Computed values

the gas-phase dissociative electron attachment e⁻ + GeF3Br → GeF2Br + F⁻
functional: B2GP-PLYP-D3(BJ)//ωB97X-D3(BJ)
remark: not checked against measurements
thermochemical threshold energy at 0 K: 1.82 eV